DFT results

* Cl2NbSb2Sc (space group P-6m2): MS2 N(E) within ~0.2 eV of EF 0.728 states/eV per atom
* rock salt titanium(III) nitride, ε_biax = +1% in the (110) plane: DFT-PBEsol N(E) within ~0.2 eV of EF 0.412 states/eV per atom, ⟨vF⟩ 7.179 10⁵ m/s, energy difference ΔE with respect to the unstrained lattice 3.126 meV per atom, avg. in-plane stress (+ = tension) 6.050 GPa
* Mg3SSe2 (space group Imm2): SCAN (remark: doubtful: it includes the strain energy of another functional's geometry) formation enthalpy -1.5 eV per atom
* AlCo2Ta (space group P4/mmm): DFT-r2SCAN N(E) within ~0.2 eV of EF 0.651 states/eV per atom, ⟨vF⟩ 4.088 10⁵ m/s
* GeO4W (space group Pnna), ε_biax = +1% in the (010) plane, all other strains zero: HSE06@PBE calculated lowest direct band-gap energy E_dir 2.528 eV
* HfS3SeW (space group P3m1): DFT-PBE (remark: doubtful: it includes the strain energy of another functional's geometry) formation enthalpy -0.9 eV per atom
* SiGe5N8 (space group Pm): DFT-r2SCAN (remark: doubtful) hole effective mass (harmonic mean over directions) 6.433 m0
* CaLiSn2 (space group F-43m): DFT (LDA) N(E) within ~0.2 eV of EF 0.458 states/eV per atom, ⟨vF⟩ 5.611 10⁵ m/s
* BCOs (space group P63mc): DFT-PBEsol (remark: doubtful: it includes the strain energy of another functional's geometry) formation enthalpy 0.5 eV per atom
* hcp Co (space group P63/mmc), at 20 GPa: AM05 net spin moment 1.5 μB per atom; vs measured: Co (P63/mmc) at ambient pressure: saturation moment per atom = 1.7 μB (bulk)
* CdMn5Se (space group P4/mmm): DFT-r2SCAN net spin moment 0.0 μB per atom
* TaNb3Co12 (space group Pmm2), -3.6% uniaxial strain along [010]: DFT-PBE N(E) within ~0.4 eV of EF 1.048 states/eV per atom
* Co2Li9Sr (space group P6/mmm): LAK net spin moment 0.3 μB per atom
* AsIn4P2Sb (space group P-4m2), at 6 GPa: MACE-MPA-0 (machine-learned potential) (remark: without LO-TO splitting) maximum zone-center phonon frequency (no LO-TO splitting) 333 cm^-1
* Li8OS3 (space group Pm-3m), ε_biax = +0.75% in the (001) plane: DFT-PBE density 1.691 g cm⁻³, mean nearest-neighbor separation 2.275 Å, shortest S–neighbor distance in the first coordination shell 2.426 Å, longest S bond length in the first coordination shell 2.429 Å, out-of-plane strain normal to (001) -0.260 %
* Al2As5In3 (space group Cm): DFT-PBEsol electron band mass 0.03 m0